Calculated properties

the second transition state in the aqueous oxidation of the Si-Ge bond of Si(OH)3-Ge(SiH3)3 (a cluster model of SiGe) by H2O2 (3 further explicit waters, etchant at 1 mol/L, multistep oxidation; at this point: Ge-O forms, Si-Ge breaks, O-O breaks and 2 H transfers) was studied in ωB97M-V/SMD//B3LYP-D4, where its Si-Ge Wiberg bond order (bond to the leaving group) equals 0.55, its intrinsic atomic orbital charge on the central Si equals 1.70 e and its intrinsic atomic orbital charge on the leaving Ge equals -0.39 e.

the first transition state in the aqueous cleavage of the Si-Ge bond of Si(OH)-Ge at a corner of a ten-atom cage cut from silicon and capped with H, as on a (111) face, with Si elsewhere (a cluster model of SiGe) by HF2⁻ (3 further explicit waters, etchant at 1 mol/L, associative path; at this point: Si-F forms) was studied in ωB97M-V/SMD//B3LYP-D4, where its Si-Ge Wiberg bond order (bond to the leaving group) equals 0.83, its intrinsic atomic orbital charge on the central Si equals 0.72 e, its intrinsic atomic orbital charge on the leaving Ge equals -0.04 e and its Si-F Wiberg bond order (forming bond) equals 0.18.

Within ωB97M-V/SMD//B3LYP-D4, the second transition state in the aqueous cleavage of the Si-Ge bond of Si(GeH3)(OH)2-GeH3 (a cluster model of SiGe) by HF2⁻ (2 further explicit waters, etchant at 1 mol/L, associative path; at this point: Si-Ge breaks) is found to have a Si-Ge Wiberg bond order (bond to the leaving group) of 0.27, an intrinsic atomic orbital charge on the central Si of 1.50 e and an intrinsic atomic orbital charge on the leaving Ge of -0.33 e.